Simulation summary

r2SCAN+rVV10 gives Pb3SSe2 (space group C2/c) a mean atomic volume of 28 Å3/atom. r²SCAN predicts that SbTeSe (space group P-1) (remark: doubtful) has a mean atomic volume of 32 Å3/atom. r²SCAN predicts that Cu2Ru3O8 (space group C2/m) has a mean atomic volume of 11 Å3/atom. r²SCAN predicts that Ir2Ni5Pt7Ag2 (space group I-42m) (remark: doubtful) has a mean atomic volume of 14 Å3/atom. PET-OMat-S (machine-learned potential) gives Ti8NiIrCo2 (space group I4/mmm) a mean atomic volume of 15 Å3/atom. WC gives PdSbF6 (space group Fm-3m) a mean atomic volume of 18 Å3/atom. r²SCAN gives HfZrTaWSi2 (space group Pmn2_1) a mean atomic volume of 17 Å3/atom. PET-OMat-S (machine-learned potential) gives Ge3C2 (space group Imm2) a mean atomic volume of 14 Å3/atom. Stillinger-Weber (force field) gives Cd4SeTe3 (space group Cm) a mean atomic volume of 32 Å3/atom. r²SCAN predicts that AgCu6 (space group R-3) has a mean atomic volume of 12 Å3/atom. r²SCAN predicts that InGa5PAs5 (space group Cm) has a mean atomic volume of 23 Å3/atom. r²SCAN predicts that BaLaNiO4 (space group Cmcm) has a mean atomic volume of 14 Å3/atom. r²SCAN predicts that Mg2Pt2ZnIn (space group P-4m2) has a mean atomic volume of 20 Å3/atom. MACE-MPA-0 (machine-learned potential) gives Ru3Co4Rh (space group Pmm2) a mean atomic volume of 13 Å3/atom. optPBE-vdW gives HfSHBr (space group R3m) a mean atomic volume of 18 Å3/atom. PBEsol predicts that UNi3Pt2 (space group Imm2) has a mean atomic volume of 14 Å3/atom.